First-principles data

Task: estimate the HSE06 result for an O-vacancy defect near the HfO$_2$(100) (orthorhombic)/SiO$_2$ (amorphous) interface (site 5.7 Å deep in the orthorhombic HfO$_2$ layer from interface 2, bound to 3 Hf atoms) (remark: one site in one model; this method missed its lab check).
Answer: vertical level above valence band of orthorhombic HfO2 (charge +1 to 0) 5.10 eV, relaxation energy after the vertical transition (charge +1 to 0) 1.02 eV, vertical level above valence band of orthorhombic HfO2 (charge 0 to +1) 2.99 eV, relaxation energy after the vertical transition (charge 0 to +1) 1.09 eV and mass-weighted displacement ΔQ between the charge states (+1/0) 3.9 amu^½ Å